Calculated properties

compound, symmetry, theory, formation enthalpy [eV/atom]
Ba8Sr8Ti15SiO48, "I4mm, No. 107", r2SCANh, -3.42